compound, case, theory, remark, result
substitutional Sn on the Ta site in amorphous TaB2, "mean across local environments, one per site", r2SCAN meta-GGA, not checked against measurements; a learned potential made the glass, substitutional formation energy referenced to bulk Sn and bulk Ta 4.67 eV
antiparallel bilayer of H-WTe2 on ZrS2 in AbC CbC stacking, "bottom-up stacking notation, uppercase anions, strained into a commensurate 1×1 cell", rev-vdW-DF2, "not checked against measurements; rough, as the gap is nearly or fully closed; sensitive to the choice of valence shells", energy relative to AbC AcA stacking 91.09 meV per unit cell; d_int (distance between the layers' facing atomic planes) 3.712 Å